r2SCAN+rVV10 gives Cu₂TiCl₆ (R3̄, No. 148) a formation energy per atom of -1.33 eV per atom.
r2SCAN+rVV10 predicts that K2CuFeI6 (P21/c) has a mean atomic volume of 33.7 Å³ per atom.
r2SCAN predicts that HfAuAl (R3m, No. 160) has a density of 11.46 g/cm³, a crystal binding energy relative to isolated atoms of 4.94 eV per atom and a total DOS at the Fermi energy of 0.38 per eV per atom.
r2SCAN gives GeNb₂O₇ (C2, No. 5) a mean atomic volume of 12.6 Å³ per atom.